Simulation summary

Within r2SCAN+U, Cs2Cu3CrF12 (No. 166) is found to have an average Bader volume of Cs of 37.7 Å3, an average Bader volume of Cu of 9.0 Å3, an average Bader volume of Cr of 6.3 Å3 and an average Bader volume of F of 14.3 Å3.
MgCr2Pd8 (No. 12) was studied in r²SCAN, where its second-order elastic constant C44 equals 84.2 GPa, its second-order elastic constant C55 equals 41.7 GPa, its second-order elastic constant C66 equals 83.8 GPa, its second-order elastic constant C15 equals -16.1 GPa, its second-order elastic constant C25 equals 2.6 GPa and its second-order elastic constant C35 equals 18.5 GPa.